DFT results

With r2SCAN+rVV10, we obtain for C₁₂H₁₂N₂O₅ [P1̄] an average C Bader charge of 0.38 e, an average H Bader charge of 0.08 e, an average O Bader charge of -0.92 e and an average N Bader charge of -0.48 e.